Calculated properties

compound  space group  system  method  result
SrHfO3  Cmcm  +1.5% biaxial strain in the (010) plane  r2SCAN meta-GGA  lowest optical phonon at the zone centre (negative if imaginary) -85.29 cm⁻¹; mean electronic relative permittivity 4.075; long-wavelength refractive index (mean over directions) 2.019
InAlBAs3  Pmn21  -  r2SCAN meta-GGA  lowest optical phonon at the zone centre (negative if imaginary) 51.84 cm⁻¹; mean lattice thermal conductivity at 300 K 16.17 W/(m K); mean lattice thermal conductivity at 300 K with a single isotope of each element 16.24 W/(m K)
Pt2NiRu5  I4/mmm  -  r2SCAN meta-GGA  lowest optical phonon at the zone centre (negative if imaginary) 93.08 cm⁻¹
In2ZrH6  P-3m1  -  r2SCAN+rVV10  lowest optical phonon at the zone centre (negative if imaginary) -207.4 cm⁻¹
Mg5ZnO6  P-3m1  +0.75% biaxial strain in the (0001) plane  GGA-PBEsol  lowest optical phonon at the zone centre (negative if imaginary) 100.2 cm⁻¹; mean lattice thermal conductivity at 300 K 12.79 W/(m K); lattice thermal conductivity across the c axis at 300 K 15.35 W/(m K); lattice thermal conductivity along the c axis at 300 K 7.671 W/(m K); mean lattice thermal conductivity at 300 K with a single isotope of each element 13.39 W/(m K)
Sr2PdPtAs2  Pc  -  GGA-PBEsol  lowest optical phonon at the zone centre (negative if imaginary) 64.33 cm⁻¹
ZrNBr  R-3m  -  CHGNet 0.3.0+D3(BJ) (machine-learned potential)  lowest optical phonon at the zone centre (negative if imaginary) 47.24 cm⁻¹
CdHg2ZnTe4  R3m  -  GGA-PBEsol  lowest optical phonon at the zone centre (negative if imaginary) 19.20 cm⁻¹; lattice thermal conductivity across the c axis at 300 K 1.930 W/(m K)
Nb2Pd  I4/mcm  -0.8% biaxial strain in the (001) plane  HSE06 hybrid DFT  lowest optical phonon at the zone centre (negative if imaginary) 69.50 cm⁻¹
Al3In2As5  Imm2  -  PBE0  lowest optical phonon at the zone centre (negative if imaginary) 53.92 cm⁻¹
Ga2NSb  Pmc21  at 8 GPa  r2SCAN meta-GGA  lowest optical phonon at the zone centre (negative if imaginary) 24.51 cm⁻¹
W2RuNi  Pmm2  +2% uniaxial strain along [001], other dimensions held  r2SCAN meta-GGA  lowest optical phonon at the zone centre (negative if imaginary) 70.96 cm⁻¹
BeZnTe2  R3m  +3% biaxial strain in the (0001) plane  GGA-PBEsol  lowest optical phonon at the zone centre (negative if imaginary) 53.36 cm⁻¹; mean lattice thermal conductivity at 300 K 18.77 W/(m K); lattice thermal conductivity across the c axis at 300 K 19.43 W/(m K); lattice thermal conductivity along the c axis at 300 K 17.45 W/(m K); mean lattice thermal conductivity at 300 K with a single isotope of each element 20.24 W/(m K)
K2Li2ZrSe4  C2/m  -  GGA-PBEsol  lowest optical phonon at the zone centre (negative if imaginary) 61.09 cm⁻¹
TiGeO4  I-4m2  -1% biaxial strain in the (001) plane  GGA-PBEsol  lowest optical phonon at the zone centre (negative if imaginary) 192.8 cm⁻¹; mean lattice thermal conductivity at 300 K 19.29 W/(m K); lattice thermal conductivity across the c axis at 300 K 22.09 W/(m K); lattice thermal conductivity along the c axis at 300 K 13.68 W/(m K); mean lattice thermal conductivity at 300 K with a single isotope of each element 19.59 W/(m K)
WPtCu  P4/nmm  +2% biaxial strain in the (110) plane, other dimensions held  r2SCAN meta-GGA  lowest optical phonon at the zone centre (negative if imaginary) 43.02 cm⁻¹
V2Se  P4/nmm  on the lattice of Ta2Se  HSE06+D3(BJ)  lowest optical phonon at the zone centre (negative if imaginary) -233.0 cm⁻¹
Ta4FeCo  I422  +1.5% shear strain between [110] and [001]  GGA-PBEsol  lowest optical phonon at the zone centre (negative if imaginary) 92.42 cm⁻¹
YCdGa  P63mc  at 4 GPa  GGA-PBEsol  lowest optical phonon at the zone centre (negative if imaginary) 102.4 cm⁻¹
In2Ge2ScGaS6  C2  -  r2SCAN meta-GGA  lowest optical phonon at the zone centre (negative if imaginary) -141.6 cm⁻¹
KMgCuS2  P2/c  at 1.5 GPa  PET-OMAD-S (machine-learned potential)  lowest optical phonon at the zone centre (negative if imaginary) -38.03 cm⁻¹
K2PtSe2  Immm  +0.75% shear strain between [100] and [010]  GGA-PBEsol  lowest optical phonon at the zone centre (negative if imaginary) 63.71 cm⁻¹; mean electronic relative permittivity 6.255; long-wavelength refractive index (mean over directions) 2.501
MgSc3Co2  P4/mmm  -  HSE06 hybrid DFT  lowest optical phonon at the zone centre (negative if imaginary) 104.6 cm⁻¹
Ca2Sb2O7  C2/m  -  Hartree-Fock  lowest optical phonon at the zone centre (negative if imaginary) 86.88 cm⁻¹